## rhombohedral V$_3$CrSe$_8$ in R$\bar{3}$m, rhombohedral, point defect Sb$_{\mathrm{Se}}$ (next to 1 Cr and 2 V), 1 in every 16 substituted
DFT-HSE06 results
remark: doubtful
net spin magnetisation per cell: 11.47 Bohr magnetons

## tetragonal Ba$_2$Ag$_3$ZnAl$_4$ in P$\bar{4}$m2, tetragonal, neutral point defect Zn$_{\mathrm{Al}}$ (site 3 of 3), 30-site supercell
BEEF-vdW results
D(E) averaged from about 0.4 eV below to about 0.4 eV above E$_F$: 0.547 states/eV per atom

## tetragonal potassium monouranate (K$_2$UO$_4$) in I4/mmm, tetragonal
RS-DDH results
calculated largest gap near E$_F$: 5.091 eV
calculated energy of the lowest unoccupied state relative to the highest occupied state: 5.091 eV

## trigonal Zr$_6$RuBi$_2$ in P31m, trigonal, point defect Ti$_{\mathrm{Zr}}$ (13-fold site), 1 in every 18 substituted
r2SCAN+SOC results
D(E) averaged from about 0.4 eV below to about 0.4 eV above E$_F$: 0.876 states/eV per atom